DFT results

Calculations on a neutral phosphorus antisite on the silicon site in Si₃P₄ [I-43d] (supercell size: 28 atoms) with PBE yield a mean outward displacement of first-shell atoms from the defect site of -0.028 Å and a maximum host-atom displacement of 0.067 Å.
With r2SCAN, we obtain for a neutral vacancy on the calcium sublattice in CaCl₂ (calcium chloride) [Fm-3m] (supercell size: 24 atoms) a mean outward displacement of first-shell atoms from the defect site of 0.107 Å and a maximum host-atom displacement of 0.107 Å.
With PBE, we obtain for a neutral silver antisite on the nickel site in delafossite silver nickelate [R-3m] (supercell size: 28 atoms) a mean outward displacement of first-shell atoms from the defect site of 0.221 Å and a maximum host-atom displacement of 0.233 Å.
Calculations on a neutral vacancy on the gallium sublattice in GaInO₃ [R32] (supercell size: 40 atoms) with PBE yield a mean outward displacement of first-shell atoms from the defect site of 0.193 Å and a maximum host-atom displacement of 0.237 Å.
Calculations on a neutral vacancy on the selenium sublattice (next to 3 W) in WMoSe₄ [P-6m2] (supercell size: 24 atoms) with PBE+D3(BJ) yield a mean outward displacement of first-shell atoms from the defect site of -0.078 Å and a maximum host-atom displacement of 0.097 Å.
With PBEsol, we obtain for a neutral carbon antisite on the nitrogen site in Zr₂CN [P4/mmm] (supercell size: 32 atoms) a mean outward displacement of first-shell atoms from the defect site of -0.009 Å and a maximum host-atom displacement of 0.012 Å.
Calculations on a neutral Si vacancy (next to 2 Mo, 3 Nb and 4 Pd) in NbMoPd2Si2 [Pmn21] (24-atom cell) with PBE yield a mean outward displacement of first-shell atoms from the defect site of -0.066 Å and a maximum host-atom displacement of 0.190 Å.
Calculations on a neutral Ge vacancy (next to 1 Ge and 3 Si) in Ge3Si5 [C2/c] (32-atom cell) with PBE yield a mean outward displacement of first-shell atoms from the defect site of -0.152 Å and a maximum host-atom displacement of 0.229 Å.
Calculations on a neutral vacancy on the sodium sublattice in B1 table salt (supercell size: 32 atoms) with PBE yield a mean outward displacement of first-shell atoms from the defect site of 0.098 Å and a maximum host-atom displacement of 0.100 Å.
Calculations on a neutral vacancy on the niobium sublattice (site 2 of 2) in ReMoNb₂S₈ [Pmm2] (supercell size: 24 atoms) with r²SCAN+D3(BJ) yield a mean outward displacement of first-shell atoms from the defect site of -0.029 Å and a maximum host-atom displacement of 0.140 Å.
Calculations on a neutral vacancy on the silicon sublattice in NiVSi [F-43m] (supercell size: 24 atoms) with PBEsol yield a mean outward displacement of first-shell atoms from the defect site of 0.053 Å and a maximum host-atom displacement of 0.077 Å.
With PBE, we obtain for a neutral vacancy on the hafnium sublattice in TiHfSr₂O₆ [I4/m] (supercell size: 40 atoms) a mean outward displacement of first-shell atoms from the defect site of 0.082 Å and a maximum host-atom displacement of 0.206 Å.
With PBE+D3(BJ), we obtain for a neutral tellurium antisite on the tungsten site in MoWSe₃Te [P3m1] (supercell size: 24 atoms) a mean outward displacement of first-shell atoms from the defect site of 0.146 Å and a maximum host-atom displacement of 0.218 Å.
With r2SCAN, we obtain for a neutral Ga-on-Sb antisite (site 3 of 3) in In4GaAs2Sb3 [Cm] (30-atom cell) a mean outward displacement of first-shell atoms from the defect site of -0.168 Å and a maximum host-atom displacement of 0.195 Å.
Calculations on a neutral indium antisite on the aluminum site in AlInTe₂ [R-3m] (supercell size: 28 atoms) with PBE yield a mean outward displacement of first-shell atoms from the defect site of 0.195 Å and a maximum host-atom displacement of 0.207 Å.
Calculations on a neutral vacancy on the tin sublattice (site 1 of 2) in Sn₂InCuP₄ [I-4] (supercell size: 32 atoms) with PBEsol yield a mean outward displacement of first-shell atoms from the defect site of -0.287 Å and a maximum host-atom displacement of 0.294 Å.